HfTi3In2Al2 in I4mm was studied in GGA-PBEsol, where its density of states within about 0.4 eV of the Fermi energy equals 0.780 states/eV per atom, its shear modulus (VRH average) equals 61.45 GPa, its Young's modulus E in the Hill approximation equals 156.2 GPa, its ω_max(Γ) of the simulation cell equals 324.7 cm-1, its mixing energy relative to Ti2InAl and Hf2InAl in the P4/mmm structure equals 4.812 meV atom⁻¹ and its Poisson's ratio (Voigt–Reuss–Hill average) equals 0.271.
Within r2SCAN meta-GGA, TiCuB in Cmcm is found to have an a-axis lattice constant of 3.253 Å, a lattice constant b of 13.24 Å and a lattice parameter c of 3.007 Å.
Within vdW-DF-cx, a neutral Al vacancy (site 5 of 8) in Al8PAs3Sb4 in Pm (32-atom cell, from the pure elements) (remark: doubtful: it includes the strain energy of another functional's geometry) is found to have an E_form of 2.27 eV.
Co_Ni in Ti5Ni4P4 in P-1 (1 in 8) was studied in r2SCAN meta-GGA, where its energy of substitution equals 0.35 eV.
Within GGA-PBEsol, the (110) surface of Li2ZnSi in F-43m (6.3 Å film) is found to have an average nearest-neighbor distance of 2.514 Å, a distance between the top and bottom atomic planes of the slab of 6.507 Å and a closest atom–atom distance of 2.399 Å.
Within SevenNet-l3i5 (machine-learned potential), Pb_Cd in CdTe (1 in 16) is found to have an energy of substitution of 0.61 eV.
LiAgGa2S4 in I-4 was studied in GGA-PBEsol, where its static εr equals 8.8.
Within GGA-PBEsol, the RhAsP(110) surface in P21/c (8.0 Å film) is found to have an E_vac − EF of 4.65 eV.
O_N (site 1 of 9) in BiN9 in P-1 (1 in 36) was studied in rVV10, where its computed widest band gap in the vicinity of the Fermi level equals 1.776 eV and its computed ε(lowest unoccupied) − ε(highest occupied) equals 0.000 eV.
Within BLYP, the (10-11) surface of Y4Pd2Ag in R-3m (4.2 Å film) is found to have a density of states within about 0.2 eV of the Fermi energy of 1.030 states/eV per atom.
the Sc2CuGa2(100) surface in P4/mbm (12.9 Å film) was studied in DFT-LDA, where its computed energy band gap equals 0.00 eV.
the ZrCuSi2(100) surface in P4/nmm (7.4 Å film) was studied in r2SCAN meta-GGA (remark: doubtful: it includes the strain energy of another functional's geometry), where its specific surface energy equals 2.00 J/m².